Calculated properties

Calculations on Na4AuFeO5 [Cmcm] with r2SCAN yield a max. atomic spin moment m_s of 4.010 Bohr magnetons.

Measurements on MnSeO4 (Pnma) find an ordered moment of 5 μB (CuSO4 type, for Mn, neutron diffraction). With r2SCAN+rVV10, we obtain for MnSeO4 [Pnma] (remark: not the ground state) a max. atomic spin moment m_s of 4.521 Bohr magnetons.

Calculations on Ba3V2Si4O14 [C2] with r2SCAN yield a max. atomic spin moment m_s of 1.950 Bohr magnetons.

With PBE+U, we obtain for EuCo5As3 [Cmcm] a max. atomic spin moment m_s of 6.710 Bohr magnetons.

Calculations on Na4VTeO6 [P-1] with r2SCAN yield a max. atomic spin moment m_s of 2.400 Bohr magnetons.

Measurements on CsNiCl3 (P63/mmc) find an ordered moment of 1 μB (hexagonal, for Ni, 1.6 K). With r2SCANh, we obtain for CsNiCl3 [P63/mmc] a max. atomic spin moment m_s of 1.635 Bohr magnetons.

With r2SCAN, we obtain for Fe2AsO5 [C2/c] a max. atomic spin moment m_s of 3.990 Bohr magnetons.

With PBE+U, we obtain for CaCo2Ge2O8 [Cc] a max. atomic spin moment m_s of 3.040 Bohr magnetons.